## H interstitial in an amorphous In-Zn mixed oxide (In:Zn = 1:1 by moles of metal), 162-atom supercell, sample 6
DD-PBE0 + transition-state theory with r2SCAN prefactors results
remark: a learned potential made the glass; the activation energy is too high, to judge by measurements; the highest saddle's energy is only estimated
Arrhenius activation energy of the defect diffusivity (q = +1, 100–400 °C): 1.01 eV
log10 of the Arrhenius prefactor of the diffusivity in cm²/s for charge +1 between 100 and 400 °C: -2.3

## α-cristobalite SiO2(101) with 4.9 single silanols per nm², reaction O-WF5* + BEt3 → O-WEtF4* + BEt2F (ligand swap with a co-reactant; following O-H* + WF6 → O-WF5* + HF; the grafted W is bonded to one O of the surface), 1.63 nm² cell
r2SCAN+rVV10 results
length of the newly formed W-C bond in the product: 2.13 angstrom

## rutile TiO2, (111) film at -3% biaxial strain, space group Cm, the ideal rutile cell's axes a ≤ b, single domain at 0 K and fixed strain
LDA results
remark: the same calculation in r2SCAN+rVV10 missed its lab check; functionals disagree on how polar it is; seems to include a switch that may be irreversible; the cell is polar, so this may be a frozen ferroelectric's response; undoped rutile TiO2 comes out much too soft
relative permittivity normal to the film between −1 and +1 MV/cm: 288
induced out-of-plane polarisation at a field of 1 MV/cm, in the stiffer sense: 18.56 μC cm⁻²
energy stored per unit volume at a through-thickness field of 1 MV/cm of the stiffer polarity: 6.62 J/cm³

## OH-terminated amorphous HfO2 (6.7 OH nm⁻²), reaction Hf(NMe2)4 → HfC8H24N4(H)* (in which the surface's O-H bond parts, with what it took from the surface in brackets; Hf(NMe2)4 = tetrakis(dimethylamido)hafnium) at a full inhibitor layer of 1,2,4-triazole (bound by triazole + OH* → C2H2N3* + H2O; 4.2 per nm²), less one molecule per cell,, 1.19 nm² supercell
rev-vdW-DF2//r2SCAN+rVV10 results
remark: not checked against measurements; one patch of a glass that a learned potential made; other bonds change too
final-state energy with products adsorbed, relative to reactants at infinite separation: -1.86 eV

## Mo in place of one Si atom 5.4 Å below the Si-terminated C49-TiSi2(021) surface, axes a < c < b
rev-vdW-DF2 results
remark: the real surface would probably be partly covered by its own adatoms
vertical position of Mo above the clean surface's outermost atoms: -5.68 angstrom
off-site relaxation distance of molybdenum: 0.60 angstrom
minimum Mo–Si interatomic distance: 2.60 angstrom
minimum Mo–Ti interatomic distance: 2.62 angstrom
atoms-in-molecules (AIM) charge of molybdenum: -0.16 e
maximum displacement of the host atoms: 0.31 angstrom

## a-In–Ga–Zn–O with cation ratio In:Ga:Zn = 5:1:3, Zn atom (bonded to 4 O; 3.20 Å from the defect) at an O vacancy holding one H (charge -1; as H on metal; the missing O was bonded to 3 In and 1 Zn; nearest metals In at 1.7 Å, Zn at 2.1 Å, In at 2.5 Å, In at 2.6 Å and In at 3.4 Å)
HSE06 on r2SCAN geometries results
remark: such values missed their lab check; a learned potential made the glass; it may ionize in a larger cell; metals trap two of the electrons, and in HSE06 such forms are almost never as stable as charge +1
⁶⁷Zn NMR quadrupolar coupling parameter C_Q: 17.9 MHz

## amorphous Ga-Zn-O with Ga:Zn = 5:1, Ga atom (neighbours O at 1.88, 1.94, 1.97 and 1.98 Å; H at 1.68 Å; nearest metal Ga at 2.81 Å; 1.68 Å from the defect) at interstitial H (charge -1; as H on metal; nearest metals Ga at 1.7 Å, Ga at 2.0 Å, Ga at 2.5 Å, Zn at 2.9 Å and Ga at 3.1 Å)
HSE06 ΔSCF on r2SCAN geometries results
remark: not checked against measurements; a learned potential made the glass; usually not the lowest form at this charge; without the cell's charged background, about 0.2 eV higher per unit of positive charge
XPS chemical shift ΔEb of the Ga 2p level relative to its mean in the defect-free film: -0.31 eV

## the aqueous cleavage of the Ge-N bond of Ge(OH)3-NHGeH3 (a cluster model of germanium oxynitride) by F⁻, 3 further explicit waters, etchant at 1 mol/L, associative path
ωB97M-V/SMD//B3LYP-D4 results
remark: this method missed its lab check
ΔG(TS4) vs. separated reactants (Ge–N cleavage, 25 °C): 44.4 kJ/mol
product-complex free energy at 25 °C, referenced to the free reactants: 6.4 kJ/mol

## near-interface oxygen vacancy in a-SiO2/a-InGaZnO4, structural model 2, 2.1 Å into the amorphous InGaZnO4 from interface 2, total charge 0, reaction: the O vacancy + H2 → 2 H on its cations
HISS results
remark: one path at one site in one model; the H2 is bound to the site; not checked against measurements
reverse energy barrier: 1.59 eV

## As dangling bond (backed by one Al, one Ga and one In) with added OH near the interface of Al2O3 on As-terminated In0.5Ga0.5As(001), in the In0.5Ga0.5As layer, 0.8 Å from its lower arsenic-terminated (001) boundary with Al2O3 (interface 2)
HSE results
remark: one site in one model; the passivant doesn't stay bonded at the defect; the defect moves or rebonds away from this site; this method missed its lab check
isotropic hyperfine coupling constant A_iso of the 75As nucleus with the most spin density, charge state -1: 457.1 MHz

## CCCCC* → CCCC* + C* on Si-terminated IrSi(011) (b < a < c setting)
harmonic transition-state theory on r2SCAN+rVV10//rev-vdW-DF2 results
remark: the same calculation in rev-vdW-DF2 missed its lab check on barriers
base-10 logarithm of the forward reaction rate constant in s⁻¹ at 200 °C: -5.3
base-10 logarithm of the forward reaction rate constant in s⁻¹ at 300 °C: -2.0
base-10 logarithm of the forward reaction rate constant in s⁻¹ at 400 °C: 0.3
log10 of the reverse reaction rate per site in s⁻¹ at unit coverages and 300 °C: 5.0

## zinc-blende SiGe (F-43m), C on Si's site next to a vacancy of Si, an ordered alloy, net spin 1 μB at charge +1 and 0 μB at charge 0
HISS results
remark: the same atoms are lower as another defect; the spin is unsure; may be a broken-symmetry spin state; such barriers missed their lab check, and real ones can be far lower
ΔEb for hole capture, q = 0 (classical, from potential energy curves along the configuration coordinate): 0.06 eV
non-radiative hole-capture barrier by Marcus theory, starting from charge state 0: 0.04 eV

## amorphous InGaZnO4 (a-InGaZnO4), In atom (bonded to 6 O; 2.93 Å from the defect) at an O vacancy holding one H (charge -1; as H on metal; the missing O was bonded to 1 In and 2 Ga; nearest metals Ga at 1.5 Å, Zn at 1.6 Å, Zn at 2.3 Å, Ga at 2.5 Å and Ga at 3.0 Å)
r²SCAN results
remark: not checked against measurements; a learned potential made the glass; metals trap two of the electrons, and in HSE06 such forms are almost never as stable as charge +1; without the cell's charged background, about 0.2 eV higher per unit of positive charge; with the core hole its sign may differ
initial-state In 1s core-level shift (CLS) from the mean In binding energy in the defect-free film: 0.26 eV
initial-state ΔBE(In 1s) vs. the same atom without the defect: 0.22 eV

## 2H-WS2, gadolinium replacing tungsten (GdW)
G0W0@r2SCAN + r2SCAN+rVV10 relaxation energies results
remark: the carriers may be the host's own; not converged with the cell's size; not checked against measurements; 4f levels left out
transition level ε(-1/-2) measured from the VBM: 0.94 eV

## gas-phase dissociative ionization e⁻ + SiF4(NMe3) → SiF3(NMe3)⁺ + F + 2 e⁻
B2GP-PLYP-D3(BJ)//ωB97X-D3(BJ) results
remark: not checked against measurements
reaction threshold energy from thermochemistry at 0 K: 11.53 eV

## the aqueous cleavage of the Zr-O bond of ZrF3-OZr(OH)3 (a cluster model of ZrO2) by F⁻, 3 further explicit waters, etchant at 1 mol/L, an alternative to the lowest path found, a path on which the metal first binds the new group
PBE0-D3(BJ)/SMD//B3LYP-D4 results
remark: this method missed its lab check; the metal has fewer neighbors than in many solids, so may react far more easily than its film; the metal may hold too few waters; ωB97M-V's barriers on metals are below measured ones; forms with a further bridge, which can be much lower, were left out
activation free energy at 25 °C (largest rise from the reactants or any earlier minimum): 62.8 kJ/mol

## the aqueous reaction HF + SiH3(OSiH3) → SiH3F + SiH3(OH), undissociated molecules at 1 mol/L in pure water, no explicit solvent
r2SCAN-D4/SMD//B3LYP-D4 results
remark: checked against only a few measurements; the continuum hydrates HF too weakly
G(products) − G(reactants) at 25 °C: -27.6 kJ/mol

## a-In–Ga–Zn–O with cation ratio In:Ga:Zn = 1:1:4, O atom (bonded to 1 In and 2 Ga; 1.89 Å from the defect) at interstitial H (charge +1; as a hydroxyl; nearest metals Ga at 2.4 Å, Zn at 2.6 Å, In at 2.6 Å, Ga at 3.1 Å and Ga at 3.5 Å)
LAK on r2SCAN geometries results
remark: such values missed their lab check; a learned potential made the glass
¹⁷O C_Q: 3.44 MHz

## the aqueous cleavage of the Si-O bond of SiF3-OAs(OH)2 (a cluster model of arsenic-doped oxide) by F⁻, 3 further explicit waters, etchant at 1 mol/L, associative path
ωB97M-V/C-PCM//B3LYP-D4 results
remark: this method missed its lab check
Gibbs free energy of the reactant complex relative to the separated reactants at 25 °C: 9.6 kJ/mol
Gibbs free energy of the first transition state (Si-F bond formation) relative to the separated reactants at 25 °C: 11.8 kJ/mol
Gibbs free energy at 25 °C of adduct intermediate Int1 referenced to the infinitely separated reactants: -47.0 kJ/mol
ΔG of TS2 vs. separated reactants (Si–O formation, 25 °C): -21.5 kJ/mol
relative free energy at 25 °C of the adduct formed as the second intermediate, with the sum of the isolated reactants set to zero: -38.8 kJ/mol
ΔG‡ of TS3 (step with 3 H transfers) with respect to the separated reactants at 25 °C: -0.8 kJ/mol

## C_S defect in a free-standing 1T-ZrS2 monolayer
rev-vdW-DF2 results
remark: the same atoms are lower as another defect; a lower bound, as the guest's own compounds aren't counted; not checked against measurements
neutral-defect formation energy (zirconium-rich, C from graphite): 2.47 eV
neutral-defect formation energy (sulfur-rich, C from graphite): 4.82 eV

## gaseous YH2, name: yttrium dihydride
ωB97M-V without VV10//ωB97X-D3(BJ) results
remark: not checked against measurements
static isotropic electronic polarizability α_iso: 15.6 Å^3

## bare (110)-oriented molybdenum surface, C atom (in C10H9ClHf; bonded to H, 2 C and Hf, and to Mo of the surface; one of 2 alike) of reacted HfCp2Cl2 (split into C10H9ClHf (on Mo), H (on Mo) and Cl (on Mo)), 0.89 nm⁻² coverage
RPBE ΔSCF on r2SCAN+rVV10 geometries results
remark: not checked against measurements; other products may be lower
core-level C 1s binding-energy shift (relative to C bonded to H, 2 C and Hf in gaseous HfCp2Cl2, after adding the adsorbate-free surface's work function): -1.61 eV

## bixbyite In2O3 (Ia-3), Er on In's site, C2-symmetric In site, neutral
r²SCAN results
separation between the erbium atom and each of its 2 nearest oxygen atoms: 2.18 angstrom
harmonic erbium–oxygen stretch constant for the 2 closest oxygen atoms: 5.8 eV/Å²
erbium–oxygen separation for the 3rd to 4th closest neighbouring oxygen atoms: 2.23 angstrom
Er–O bond-stretching force constant k (3rd–4th closest O atoms): 4.8 eV/Å²
interatomic distance r between Er and its 5th–6th closest O atoms: 2.29 angstrom
k_stretch(Er–O) for the 5th–6th nearest O: 3.2 eV/Å²

## gaseous Si(NsBu2), name: (di-sec-butylamido)silicon
binary-encounter-Bethe (BEB) theory on Hartree-Fock orbitals with an ωB97M-V threshold results
remark: not checked against measurements
Maxwellian-averaged ionization rate coefficient at an electron temperature of 2 eV: 2e-15 m³/s
Maxwellian-averaged ionization rate coefficient at an electron temperature of 3 eV: 9.2e-15 m³/s
Maxwellian-averaged ionization rate coefficient at an electron temperature of 5 eV: 4.3e-14 m³/s
Maxwellian-averaged ionization rate coefficient at an electron temperature of 10 eV: 2e-13 m³/s

## an isolated pair of neutral Ni and As atoms, lowest electronic state found, head-on collision, by centre-of-mass energy
scalar-relativistic MP2 results
remark: not checked against measurements
r_min at 100 eV: 0.991 angstrom

## L11 PtCu (R-3m, #166), relaxed using the r2SCAN functional
GGA-PBEsol results
resistivity–mean free path product for transport along a, constant-λ approximation: 6.77 ×10⁻¹⁶ Ω m²
ρ₀λ product along c (constant mean free path approximation): 15.0 ×10⁻¹⁶ Ω m²
ρ0λ from the directionally averaged conductivity in the constant-mean-free-path approximation: 8.28 ×10⁻¹⁶ Ω m²

## aqueous cleavage of the Si-N bond of Si(OH)3-NHSiH3 (a cluster model of silicon nitride) by acetic acid, associative pathway, 3 additional explicit waters, etchant concentration 1 mol/L
PBE0-D3(BJ)/SMD//B3LYP-D4 results
remark: this method missed its lab check; the change with temperature is unreliable; ωB97M-V's Si-N barriers are far below those from measured etch rates
common logarithm of the transition-state theory (TST) rate per bond per second in 1 molar etchant at 80 °C: 4.4

## an adatom of Pd on free-standing monolayer h-BN
r2SCAN+rVV10 with spin–orbit coupling results
remark: the conduction band edge is a weakly bound state; its spin or shape changed in this method; such values missed their lab check
transition level ε(+1/0) measured down from the CBM: 5.29 eV
transition level ε(0/-1) measured down from the CBM: 0.82 eV

## amorphous Al2O3 with 7.2 OH per nm², N atom (in C12H31N4W; bonded to H, 2 C and W; donating an H bond to O) of reacted W(NtBu)2(NMe2)2 (turned into C12H31N4W (with H from the slab, on O)), coverage 0.45 per nm²
r2SCAN ΔSCF on r2SCAN+rVV10 geometries results
remark: not checked against measurements; one small patch, and a learned potential made the glass; the surface is metastable, as it has a lower form; other products may be lower
core-level N 1s binding-energy shift (relative to N bonded to 2 C and W in gaseous W(NtBu)2(NMe2)2): 1.84 eV
initial-state part of the N 1s shift (relative to N bonded to 2 C and W in gaseous W(NtBu)2(NMe2)2): 2.07 eV
final-state (screening) part of the N 1s shift (relative to N bonded to 2 C and W in gaseous W(NtBu)2(NMe2)2): -0.23 eV

## Pb2ZrTiO6 (R3m, #160), ruthenium replacing titanium (RuTi)
DD-RSH-CAM results
distance between Ru and its nearest neighbor O in the -4 charge state: 1.88 angstrom
off-centre displacement of the Ru atom at charge -4: 1.02 angstrom

## TiN(111), with a full layer of O in the places of the next N, and H on one O in three, carrying the product of Mo(CO)6 → Mo(CO)5* + CO, reaction Mo(CO)5* + H2 → Mo(CO)4(H2)* + CO, 0.93 nm² cell, gas at 10 Pa
transition-state theory on rev-vdW-DF2//r2SCAN+rVV10 results
remark: not checked against measurements; the ligand could probably leave far faster unaided; the precursor's own reaction is doubtful; the saddle may be that of another motion
log10 of the site-normalized net reaction rate in s⁻¹ at 150 °C, with competing channels neglected: -7.7
log10 of the site-normalized net reaction rate in s⁻¹ at 250 °C, with competing channels neglected: -5.1
log10 of the site-normalized net reaction rate in s⁻¹ at 350 °C, with competing channels neglected: -3.3
log10 of the site-normalized net reaction rate in s⁻¹ at 450 °C, with competing channels neglected: -2.0

## Al-doped rutile TiO2 with 2 Al replacing Ti and 1 O vacancy per 8 formula units, (110) film commensurately strained to a SnO2 substrate, minimum-energy configuration among those examined, P1, ideal rutile axes ordered a ≤ b, single domain, 0 K, all strains held constant
r2SCAN+rVV10 with PBEsol's Born charges and ε∞ results
remark: this method missed its lab check; the cell is polar, so this may be a frozen ferroelectric's response; undoped rutile TiO2 comes out much too soft
relative permittivity normal to the film between −1 and +1 MV/cm: 52.3
induced out-of-plane polarisation at a field of 1 MV/cm, in the stiffer sense: 4.50 μC cm⁻²
energy stored per unit volume at a through-thickness field of 1 MV/cm of the stiffer polarity: 2.17 J/cm³